When CsCl-type SiRu (Pm-3m) is calculated with DFT-PBEsol (remark: doubtful), the electronic DOS in a window of about ±0.2 eV centered on the Fermi energy is 0.127 states/eV per atom.
When Sr2CoH6 (Fm-3m, No. 225) is calculated with SevenNet-l3i5 (machine-learned potential), the formation energy is -0.51 eV per atom.
We ran SevenNet-0 (machine-learned potential) on Ti2C (Fd-3m) and found that its formation energy is -0.72 eV per atom.
We ran PBE+D3 on an atomically thin sheet of Sn2GeSe6 (C2/m, No. 12) (number of layers: 2) and found that its electron affinity is 5.52 eV.
We ran DFT-PBEsol on the (100) surface of GaInAlN3 (C2/m) (15.0 Å film) and found that its ionization potential is 6.54 eV.
We ran DFT-PBE on a (010)-oriented HfPtSi2 surface (Pmn2_1, No. 31) (11.5 Å thick) and found that its E_surf is 1.71 J m⁻².
When the (010) surface of Ni2GeSi (Pmc21) (11.5 Å film) is calculated with DFT-PBE, the E_surf is 1.93 J m⁻².
When Cu3AgO2 (R-3m, No. 166) is calculated with DFT-PBE, the computed E_gap is 0.66 eV.
We ran DFT-PBEsol on a (100)-oriented RuCo5 surface (C2/m, No. 12) (18.3 Å thick) and found that its highest spin moment of any atom is 1.725 Bohr magnetons.
When Zr substituting for Nb (Zr_Nb) in NbMo3N4 (P-6m2, No. 187) (1-in-4 replacement) is calculated with DFT-PBEsol, the electronic DOS in a window of about ±0.4 eV centered on the Fermi energy is 0.343 states/eV per atom.
We ran DFT (r2SCAN) on ordered Si1.5Ge1.5N4 (C2, No. 5) and found that its isotropic aggregate V_P is 9.461 km/s, its transverse acoustic velocity v_T in polycrystalline form is 5.363 km/s and its Θ_D (elastic) is 813.9 K.
When a (11-20)-oriented CdZn2O3 surface (P3m1, No. 156) (6.7 Å thick) is calculated with DFT-PBE, the ionization potential is 5.80 eV.
When an atomically thin sheet of As2Se3 (P2_1/c, No. 14) (number of layers: 2) is calculated with PBE+D3(BJ), the cleavage energy is 0.46 J m⁻².
We ran DFT-PBE on a neutral In-on-Ga antisite in In3GaN4 (Pm) (32-atom cell, from the pure elements) and found that its defect formation enthalpy ΔH_f is 0.84 eV.
When P substituting for Se (next to 1 Hg and 3 Mg) in MgHgSe2 (R3m) (1 in 14) is calculated with DFT (r2SCAN), the substitution energy E_sub is 2.55 eV.
We ran PBE+D3(BJ) on an atomically thin sheet of ordered In0.5Ga0.5S (R3m, No. 160) (number of layers: 3) and found that its computed E_gap is 1.15 eV.